Calculated properties

Formula; Space group; Case; Functional; Remark; Result
diamond-cubic Ge; Fd-3m; Cu on Ge's site, at the measured lattice, charge -1, spin 1, about C3v symmetry; PBEsol on HSE06 geometries; "the ground state is unsure; probably depends on the cell's size; sensitive to the k-mesh"; "net spin magnetization summed over all Cu sites 0.21 electrons; net spin magnetization summed over all Ge sites 1.78 electrons"
SiO2 (nitrided) on SiC (4H polytype, (11-20) plane); -; "Si atom (bonded to 4 C at 1.88 to 1.91 Å; 4.2 Å from the defect's centre; 5.3 Å into the 4H-SiC from the interface) at interstitial H (charge +1; 1.9 Å into the 4H-SiC from the interface) in a stack"; PBEsol ΔSCF on HSE06 geometries; "atoms' shifts narrowly missed their lab check; one small model of the interface; the frozen core made Si's shifts 12% too large in test molecules"; "Si 2p core-level shift relative to the mean binding energy inside defect-free 4H-SiC 0.41 eV; Si 2p ΔBE (initial-state part, ref. mean BE inside 4H-SiC without the defect) 0.40 eV; Si 2p binding energy shift due to final-state effects, relative to the average inside the 4H-SiC with the defect absent 0.01 eV"
MoSi2 (molybdenum disilicide); I4/mmm, no. 139; Nb in an interstitial position; RPBE on r²SCAN geometries; "not checked against measurements; may not be converged with the cell's size; it pushes an atom of Mo off its site"; solution energy of Nb relative to bulk Nb 6.70 eV
bare W(110); -; ordered monolayer of the alcohol C10H5F17O (R-OH → RO* + ½ H2, R = 1H,1H,2H,2H-perfluorodecyl), 2.36 molecules per nm², 1 per cell; r²SCAN+rVV10 on rev-vdW-DF2 geometries; not checked against measurements; "SAM formation energy per molecule vs the unfunctionalized surface and gas-phase precursor (negative if exothermic) -2.49 eV; work function Φ of the uncoated substrate 5.00 eV"
Ti on the Co site at the CSL interface between Si-terminated CoSi2(111) and Ru(0001); -; one solute atom per 0.86 nm², matched at 7:13 surface cells, rotated by 5.2°, Ru strained by 2% and 2%; GGA-PBEsol; "the same calculation in r2SCAN missed its lab check; an idealized interface, with no sites tried inside the Ru; the conductor would break within itself first"; free-surface minus interface segregation energy per solute atom (Rice-Wang, negative = embrittling), with the solute on the CoSi2 fracture surface 0.85 eV
polar o-phase (Pca21) Hf0.5Zr0.5O2 (100) film with 6 layers of metal ions and vacuum on both sides; -; polar axis c, Hf and Zr in alternate planes, 1×2 cell, bare, doped with 1 Mg for Hf and 1 O vacancy per 51 Å² cell, dopants in the second cation layer at the face with the lower vacuum level before doping; LDA on r²SCAN+rVV10 geometries; "the same calculation in r2SCAN+rVV10 missed its lab check; the doped film is only metastable with the dopants in the middle; includes a rearrangement of a face with the dopants in the middle"; segregation energy from the film center, negative if favorable -0.721 eV per Mg
Au3Hf; Pmmn, no. 59; with the a axis shorter than b; r²SCAN; not checked against measurements; "Hf s-state weight in the summed PDOS at EF 3 %; Hf p-state weight in the summed PDOS at EF 3 %; Hf d contribution to the projected density of states at the Fermi level 56 %; Au s-state weight in the summed PDOS at EF 7 %; Au p-state weight in the summed PDOS at EF 15 %; Au d contribution to the projected density of states at the Fermi level 16 %"
clean (111) surface of iridium; -; N atom (bonded to C and W) of intact adsorbed W(NtBu)2(NMe2)2, coverage 0.63 per nm²; r²SCAN on r²SCAN+rVV10 geometries; a charge-transfer final state, so the main line may lie higher; "Bader charge of N with the core hole (hole charge included) -1.13 e; increase in the adsorbate's Bader electron population with the core hole (an overestimate of the charge transfer) 0.81"
near-interface Si dangling-bond defect backed by one Si and two O in SiO2 on Si(111); -; 1.4 Å into the amorphous SiO2 from interface 1, total charge 0, reaction: Si-H + H2O → Si-OH + H2; RPBE; "one path at one site in one model; not checked against measurements"; "Ea (forward) 1.58 eV; Ea,rev 1.95 eV; energy of the final state relative to the initial state -0.37 eV"
(110) face of bare copper; -; ordered monolayer of the phosphonic acid C4H11O3P (R-PO(OH)2 → RPO3H* + ½ H2, R = butyl), 3.19 molecules per nm², 2 per cell; optB88-vdW on rev-vdW-DF2 geometries; "this kind of calculation missed its lab check; such changes were mostly too negative; noisy by about 0.05 eV; a thicker slab binds a little more weakly"; work function change upon coating -0.93 eV
zircon-type hafnium orthosilicate; -; vanadium at the Hf position, charge 0, spin 1/2, about D2d symmetry, nucleus: Si with 4 O at 1.63 Å, 3.55 Å from the atom with the most spin, mean of 4 alike; PBEsol on HSE06 geometries; the isotropic part lacks core polarization; "²⁹Si isotropic hyperfine coupling constant 1.55 MHz; axial component b of the ²⁹Si hyperfine tensor (A∥ = a + 2b) 0.24 MHz"
MoCl5 on hydroxylated β-Ga2O3(010) carrying 5.8 on-top and 5.8 bridging OH groups per square nanometre; -; coverage 0.73 per nm², intact; r²SCAN+rVV10; "at best metastable, as a reacted form is lower in r2SCAN+rVV10; a bond of the surface opens"; "shortest bond from adsorbate Mo to surface O 1.79 Å; closest H···Cl hydrogen-bonding contact, surface O-H as donor 2.10 Å; largest-magnitude change in Mo-Cl bond length on adsorption (signed) 0.221 Å"